When a neutral vacant lanthanum site in La$_4$InSnGe$_4$ (space group P4/m) (supercell of 30 atoms) is calculated with optB88-vdW, the electronic density of states near the Fermi level (within about 0.4 eV) is 0.476 states/eV per atom.

When a WMo$_2$AlN$_4$(010) slab (space group Cm) (6.2-Å-thick slab) is calculated with DFT (PBE), the conduction band minimum below the vacuum level is 4.11 eV.

When Si substituting for P (next to 1 B) in Al3B2P2As3 (space group R3m) (1 in 6) is calculated with HSE06 hybrid DFT (remark: doubtful), the M$_{tot}$ per cell is 0.000 μB and the maximum local spin moment is 0.000 μB.

We ran rVV10 on GeBi$_2$Sb$_2$Te$_7$ (space group P3m1) and found that its lattice parameter a is 4.421 Å and its lattice parameter c is 23.97 Å.